| formula | symmetry | system | method | remark | result |
|---|---|---|---|---|---|
| Si | Fd-3m | in shear on (111) along [-1-12], other stresses relaxed | r²SCAN | - | separation of the neighboring silicon atoms pulled apart most when sheared to 17.5% strain 2.393 angstrom; separation of the neighboring silicon atoms pulled apart most when sheared to 21% strain 2.410 angstrom |
| WSi2 | I4/mmm | C11b structure, under a constant hydrostatic pressure of 4 GPa, in shear on (110) along [1-11], other stresses relaxed, stress and strain counted from the hydrostatic state | r²SCAN | - | separation of the neighboring silicon atoms pulled apart most when sheared to 0% strain 2.611 angstrom; separation of the neighboring silicon atoms pulled apart most when sheared to 1.4% strain 2.627 angstrom; separation of the neighboring silicon atoms pulled apart most when sheared to 3.5% strain 2.653 angstrom; separation of the neighboring silicon atoms pulled apart most when sheared to 7% strain 2.699 angstrom; separation of the neighboring silicon atoms pulled apart most when sheared to 10.5% strain 2.749 angstrom; separation of the neighboring silicon atoms pulled apart most when sheared to 14% strain 2.801 angstrom |
| CoSi2 | Fm-3m | fluorite phase, compressive loading parallel to [110], uniaxial stress condition | r²SCAN | past the first instability in r2SCAN | Si–Si distance for the most elongated neighbor pair under 14% compressive strain 3.244 angstrom; Si–Si distance for the most elongated neighbor pair under 16% compressive strain 3.302 angstrom; Si–Si distance for the most elongated neighbor pair under 18% compressive strain 3.365 angstrom; Si–Si distance for the most elongated neighbor pair under 20% compressive strain 3.418 angstrom; Si–Si distance for the most elongated neighbor pair under 21% compressive strain 3.448 angstrom; Si–Si distance for the most elongated neighbor pair under 22% compressive strain 3.480 angstrom |